DFT results

We ran r2SCAN+rVV10 on BiNpPd in No. 216 and found that its states at Fermi level with spin-orbit coupling is 0.06 per eV per atom.

When AgZnSb in C2/m is calculated with DFT (r2SCAN), the states at Fermi level with spin-orbit coupling is 0.11 per eV per atom.

When Ta4FeRh in P4/mcc is calculated with DFT (r2SCAN), the states at Fermi level with spin-orbit coupling is 0.71 per eV per atom and the cohesive energy with spin-orbit coupling is 6.83 eV/atom.

We ran DFT (r2SCAN) on AlNp3O12Rb2 in No. 166 and found that its states at Fermi level with spin-orbit coupling is 0.67 per eV per atom.

When AuRh4Zn5 in No. 123 is calculated with DFT (r2SCAN), the states at Fermi level with spin-orbit coupling is 0.34 per eV per atom.

When TiV2W in Fm-3m is calculated with DFT (r2SCAN), the states at Fermi level with spin-orbit coupling is 0.94 per eV per atom and the cohesive energy with spin-orbit coupling is 5.39 eV/atom.

When FeRu4Ta5 in No. 123 is calculated with DFT (r2SCAN), the states at Fermi level with spin-orbit coupling is 0.58 per eV per atom and the cohesive energy with spin-orbit coupling is 6.98 eV/atom.

When FePt2Zr5 in No. 55 is calculated with DFT (r2SCAN), the states at Fermi level with spin-orbit coupling is 0.90 per eV per atom and the cohesive energy with spin-orbit coupling is 5.94 eV/atom.

When B6SiW12 in No. 204 is calculated with DFT (r2SCAN), the states at Fermi level with spin-orbit coupling is 0.50 per eV per atom and the cohesive energy with spin-orbit coupling is 7.16 eV/atom.

When Pd8ScTe2 in No. 71 is calculated with DFT (r2SCAN), the states at Fermi level with spin-orbit coupling is 0.59 per eV per atom.

When NiAuIn2 in Imm2 is calculated with DFT (r2SCAN), the states at Fermi level with spin-orbit coupling is 0.43 per eV per atom.

When BiPt2Sc2 in No. 127 is calculated with DFT (r2SCAN), the states at Fermi level with spin-orbit coupling is 0.47 per eV per atom.